Simulation summary

Task: estimate the rev-vdW-DF2//r²SCAN+rVV10 result for the reaction Zr(acnac)3* + F* → Zr vacancy + ZrF(acnac)3(g) (acnac = 4-iminopent-2-en-2-olate) at a top Zr atom (originally bonded to 6 F; already out on the surface, 6.4 Å from its lattice site) on fluorinated monoclinic ZrO2(-111), with 18.0 F per nm² (in a rebuilt form of the surface, 1.33 nm² cell) (remark: not checked against measurements; crowded by its periodic images; includes a rearrangement of the surface; the last uptake includes an O atom's return to its site; the surface has many rebuilt forms, and lower ones may exist; the surface is metastable, as it has a lower form).
Answer: ΔE_des of the etch product 3.19 eV